Computed values

Compound & Space group & Case & Theory & Mean distance to the nearest neighbour [Å] & Mean distance from the V site to its 6 nearest neighbours [Å] \\
\hline
VHfF$_6$ & Fm$\bar{3}$m, No. 225 & with the lattice vectors of HfNbF$_6$ & DFT-r2SCAN & 2.037 & 2.131 \\